First-principles data

Y₄CdAuZn₂ in #25, +0.75% (100) biaxial strain by SevenNet-0 (machine-learned potential) -> strain energy E_s 0.620 meV/atom, mean in-plane normal stress in the tension-positive convention 0.548 GPa
TiPt₅P in #123, +3% equibiaxial strain in (001), other strain components zero by r2SCAN (remark: doubtful) -> strain energy E_s 41.34 meV/atom
CeFeSi in #129, +1.5% (001) biaxial strain by PET-OMat-S (machine-learned potential) -> strain energy E_s 4.494 meV/atom, mean in-plane normal stress in the tension-positive convention 2.648 GPa
FeCo₃N in #221, +2.4% strain along the [110] axis, no transverse cell relaxation by PET-OMat-S (machine-learned potential) -> strain energy E_s 5.404 meV/atom, uniaxial stress (tension positive) 6.793 GPa
Co5Pd in P4/mmm, +3% biaxial strain in the (110) plane, other dimensions held by SevenNet-l3i5 (machine-learned potential) -> strain energy E_s 24.50 meV/atom, mean in-plane normal stress in the tension-positive convention 10.74 GPa
Ga₄TeSeS₂, sheet, uniaxially strained by -0.75% along a shortest lattice vector by CHGNet 0.3.0 (machine-learned potential) -> strain energy E_s 0.167 meV/atom, uniaxial membrane stress (negative in compression) -0.240 N/m
SrCuMnGe₂ in #119, under uniaxial strain of +2% in the [001] direction by MACE-MPA-0 (machine-learned potential) -> strain energy E_s 1.416 meV/atom, uniaxial stress (tension positive) 1.139 GPa
MnZrO₃ in #161, -0.75% (0001) biaxial strain by rigid-ion Morse (force field) -> strain energy E_s 1.163 meV/atom, mean in-plane normal stress in the tension-positive convention -2.017 GPa
TiWMn in #107, +2% equibiaxial strain in (110), other strain components zero by SevenNet-0 (machine-learned potential) (remark: doubtful: it relaxed to a cell whose proportions differ from the given one's by over 8%) -> strain energy E_s 14.68 meV/atom, mean in-plane normal stress in the tension-positive convention 7.449 GPa
Fe₂Co in #164, -1.2% (0001) biaxial strain by MACE-MPA-0 (machine-learned potential) -> strain energy E_s 4.624 meV/atom, mean in-plane normal stress in the tension-positive convention -5.342 GPa
yttrium hypocarbide electride, [11-20]–[0001] shear strain: +1.12% by PET-MAD-S 1.6 (machine-learned potential) -> strain energy E_s 0.064 meV/atom, shear stress 0.074 GPa
foordite (tin niobate), +4.5% equibiaxial strain in (001), other strain components zero by PET-MAD-S 1.6 (machine-learned potential) -> strain energy E_s 38.37 meV/atom, mean in-plane normal stress in the tension-positive convention 9.514 GPa
Mg₆Te₅Se in #12, under uniaxial strain of -2.4% in the [010] direction by SevenNet-l3i5 (machine-learned potential) -> strain energy E_s 3.223 meV/atom, uniaxial stress (tension positive) -1.688 GPa
La2Pt2SiGe3 in Amm2, +1.5% uniaxial strain along [001] by r2SCAN (remark: doubtful) -> strain energy E_s 1.741 meV/atom
AgIn₈Bi₂ in #12, -1.2% (100) biaxial strain by PBEsol (remark: doubtful) -> strain energy E_s 0.859 meV/atom
Na2Ta2Se3S in P3m1, +1% biaxial strain in the (0001) plane by SevenNet-l3i5 (machine-learned potential) -> strain energy E_s 2.095 meV/atom, mean in-plane normal stress in the tension-positive convention 1.647 GPa
Cd₃Hg₂S₅ in #44, +1.5% equibiaxial strain in (001), other strain components zero by PBEsol -> strain energy E_s 3.846 meV/atom, mean in-plane normal stress in the tension-positive convention 1.797 GPa
SnCd₃STe₃ in #156, +1.6% equibiaxial strain in (11-20), other strain components zero by PBEsol -> strain energy E_s 3.511 meV/atom, mean in-plane normal stress in the tension-positive convention 1.198 GPa
Sb₄Se₃ in #166, -1.5% (0001) biaxial strain by r2SCAN+D3(BJ) -> strain energy E_s 3.114 meV/atom, mean in-plane normal stress in the tension-positive convention -1.178 GPa
ScMn₂Al₅ in #139, +1.6% equibiaxial strain in (001), other strain components zero by PET-OMat-S (machine-learned potential) -> strain energy E_s 5.907 meV/atom, mean in-plane normal stress in the tension-positive convention 3.723 GPa
MnB in Cmcm, +2% biaxial strain in the (001) plane by PET-OMat-S (machine-learned potential) -> strain energy E_s 8.964 meV/atom, mean in-plane normal stress in the tension-positive convention 8.509 GPa
Mg2GaAl3O8 in R3m, +2.4% biaxial strain in the (10-10) plane by SevenNet-l3i5 (machine-learned potential) -> strain energy E_s 11.71 meV/atom, mean in-plane normal stress in the tension-positive convention 7.644 GPa
Sc₄N₂Te₃ in #62, under uniaxial strain of -1.5% in the [100] direction by PET-MAD-S 1.6 (machine-learned potential) -> strain energy E_s 1.495 meV/atom, uniaxial stress (tension positive) -1.406 GPa
Sb₈S₉ in #166, under uniaxial strain of -2.4% in the [1-100] direction by r2SCAN+D3(BJ) -> strain energy E_s 3.038 meV/atom, uniaxial stress (tension positive) -1.670 GPa
Ba₂SrI₆ in #189, +1.6% strain along the [11-20] axis, no transverse cell relaxation by vdW-DF-cx -> strain energy E_s 1.430 meV/atom, uniaxial stress (tension positive) 0.697 GPa
Sc₄SbTe₄ in #12, under uniaxial strain of +1% in the [001] direction by PET-OMAD-S (machine-learned potential) -> strain energy E_s 0.394 meV/atom, uniaxial stress (tension positive) 0.483 GPa
Ni₂AuZn in #139, -2.25% (001) biaxial strain by PET-OMat-S (machine-learned potential) -> strain energy E_s 4.284 meV/atom, mean in-plane normal stress in the tension-positive convention -2.197 GPa
Fe3Al in Fm-3m, +2% biaxial strain in the (111) plane by EAM (force field) -> strain energy E_s 8.865 meV/atom, mean in-plane normal stress in the tension-positive convention 5.461 GPa
TlGaSSe in #186, under uniaxial strain of +2.4% in the [11-20] direction by rev-vdW-DF2 -> strain energy E_s 2.443 meV/atom, uniaxial stress (tension positive) 1.260 GPa
beta-mercury(II) sulfide in #216, +1.5% (001) biaxial strain by LDA -> strain energy E_s 1.394 meV/atom, mean in-plane normal stress in the tension-positive convention 0.621 GPa
SnSiGeO6 in P1, +2.4% biaxial strain in the (010) plane by PET-MAD-S 1.6 (machine-learned potential) -> strain energy E_s 2.715 meV/atom, mean in-plane normal stress in the tension-positive convention 1.190 GPa
AlGaS₂Se in #36, +1.6% (010) biaxial strain by PET-OMat-S+D3(BJ) (machine-learned potential) -> strain energy E_s 5.216 meV/atom, mean in-plane normal stress in the tension-positive convention 2.479 GPa